MgPdAu<sub>6</sub> in I4/mmm | BLYP (remark: doubtful: it includes the strain energy of another functional's geometry) | formation energy per atom: -0.21 eV/atom
Ge<sub>2</sub>SnS<sub>3</sub> in P-3m1 | LAK | formation energy per atom: -0.17 eV/atom
C12H14N2O2Se4 in P21/c | TM (remark: doubtful: it includes the strain energy of another functional's geometry) | formation energy per atom: -0.13 eV/atom
GaAlS<sub>2</sub> in I4/mcm | r²SCAN | formation energy per atom: -0.83 eV/atom
CaAl2ZrO6 in R32 | r2SCAN+rVV10 | formation energy per atom: -3.42 eV/atom
LuY4P5 in #87 | GGA-PBEsol | formation energy per atom: -1.66 eV/atom
Ti<sub>3</sub>HfC<sub>3</sub> in Cmcm | MACE-MPA-0 (machine-learned potential) | formation energy per atom: -0.81 eV/atom
Mn<sub>5</sub>Pb<sub>2</sub>Al in I4/mmm | vdW-DF-cx (remark: doubtful: it includes the strain energy of another functional's geometry) | formation energy per atom: 0.46 eV/atom
Pb<sub>3</sub>HgTe<sub>4</sub> in R-3m | GGA-PBEsol | formation energy per atom: -0.27 eV/atom
InSnSb in I4mm | GGA-PBEsol | formation energy per atom: 0.04 eV/atom
NaLiSnTeO<sub>6</sub> in R3 | HSE | formation energy per atom: -1.60 eV/atom
Ca<sub>6</sub>Mg<sub>2</sub>N in Fm-3m | HSE | formation energy per atom: -0.29 eV/atom
TaRh<sub>2</sub>B<sub>4</sub> in Immm | r2SCAN-L | formation energy per atom: -0.47 eV/atom
CaLaAl<sub>4</sub> in F-43m | GGA-PBEsol | formation energy per atom: -0.41 eV/atom
AgGaTe2 in I4/mcm | GGA-PBEsol | formation energy per atom: -0.02 eV/atom [measured: AgGaTe2 (I-42d): formation enthalpy -140.2 kJ/mol, or -0.3633 eV/atom]
Li<sub>2</sub>MoS<sub>4</sub> in Fd-3m | r²SCAN | formation energy per atom: -0.92 eV/atom
CuNi<sub>5</sub>Al<sub>2</sub> in I4/mmm | LDA | formation energy per atom: -0.46 eV/atom
Pt<sub>2</sub>ZrTeSe<sub>5</sub> in Cm | r²SCAN | formation energy per atom: -0.72 eV/atom
Mg<sub>2</sub>ZnCdO<sub>4</sub> in P-1 | rev-vdW-DF2 (remark: doubtful: it includes the strain energy of another functional's geometry) | formation energy per atom: -2.09 eV/atom
Mg<sub>4</sub>S<sub>2</sub>SeTe in P3m1 | MACE-MPA-0 (machine-learned potential) | formation energy per atom: -1.22 eV/atom
Nb<sub>3</sub>Cr in Immm | GGA-PBEsol | formation energy per atom: 0.07 eV/atom
MgAgZn2Se4 in P1 | SevenNet-l3i5 (machine-learned potential) | formation energy per atom: -0.60 eV/atom
ScPd<sub>2</sub>Cd in Fm-3m | r²SCAN | formation energy per atom: -0.75 eV/atom
FePbSi in Ima2 | MACE-MPA-0 (machine-learned potential) (remark: not the ground state) | formation energy per atom: 0.34 eV/atom
36H-silicon carbide | GGA-PBEsol | formation energy per atom: -0.27 eV/atom [measured: SiC (3C, F-43m): formation enthalpy -62.7 kJ/mol, or -0.325 eV/atom (298 K)]
TlGaSeTe in R3m | LDA (remark: doubtful: it includes the strain energy of another functional's geometry) | formation energy per atom: -0.16 eV/atom
HfTi<sub>2</sub>Fe<sub>3</sub>Co<sub>3</sub>Ga<sub>3</sub> in Imm2 | GGA-PBEsol | formation energy per atom: -0.50 eV/atom
Mn<sub>3</sub>Cu<sub>2</sub>Cd<sub>3</sub> in Immm | PET-OMat-S (machine-learned potential) | formation energy per atom: 0.21 eV/atom
Ca<sub>2</sub>ZnO<sub>3</sub> in P-3m1 | PBEsol+D3(BJ) | formation energy per atom: -2.54 eV/atom
beta-MoNi<sub>4</sub> | GGA-PBEsol | formation energy per atom: -0.11 eV/atom
Ru<sub>5</sub>Ni<sub>4</sub> in I4/mmm | GGA-PBEsol | formation energy per atom: 0.12 eV/atom
Mg<sub>3</sub>SnGe<sub>5</sub>P<sub>6</sub> in Cm | r²SCAN | formation energy per atom: -0.18 eV/atom